bare rutile SnO2(110), reaction SiMe3(NMe2) → SiMe3* + NMe2* (dissociative adsorption), surface cell area 1.29 nm² by RPBE//r²SCAN+rVV10 (remark: r2SCAN+rVV10 missed its lab check on barriers; a spin crossing wasn't calculated; sensitive to the slab's thickness; the path was followed in a higher electronic state) => activation energy from the adsorbed state 0.79 eV, saddle-point energy relative to the separated reactants 1.12 eV, energetic span δE, max(Ej − Ei) with state j after state i 1.12 eV
amorphous oxide of In and Zn in the atomic ratio 2:1, In atom (bonded to 6 O; 3.29 Å from the defect) at interstitial H (charge -1; as H on metal; nearest metals Zn at 1.7 Å, In at 2.0 Å, Zn at 2.7 Å, In at 2.8 Å and In at 3.2 Å) by r2SCAN (remark: such values missed their lab check, which had only other elements; a learned potential made the glass; usually not the lowest form at this charge) => C_Q (e²qQ/h) of ¹¹⁵In 111 MHz, quadrupolar asymmetry parameter ηQ 0.47
clean (110) surface of tungsten, surface W atom (bonded to 10 W, and to O of the adsorbate; level with the adsorbate-free surface's top heavy atom; one of 3 alike) beside the adsorbed product of the step MoO2Cl2 → MoOCl2* + O*, adsorbed at an areal density of 0.88/nm² by PBEsol ΔSCF on r²SCAN+rVV10 geometries (remark: its lab check passed, but had no case like this; the product may have lower forms) => W 4f7/2 core-level binding energy relative to EF (calibrated against one experimental peak) 31.43 eV, W 4f7/2 chemical shift referenced to the substrate's own W 4f7/2 line 0.04 eV
MoP [P-6m2], Cu hopping between interstitial positions by RPBE on r²SCAN geometries (remark: not checked against measurements) => migration energy along [001] 1.88 eV, barrier to long-range 3D migration 2.43 eV, solution energy at the highest saddle point, relative to bulk Cu 5.20 eV